1. butanal adsorbed on amorphous SiO2 with 4.1 Si-CH3 per nm², coverage 0.69 per nm², reacted: C5H11O (with CH3 from the surface, on Si): RPBE-D3//r²SCAN+rVV10 (remark: not checked against measurements; one small patch, and a learned potential made the glass; other products may be lower) reactive adsorption energy from the gas (negative if exothermic) -1.64 eV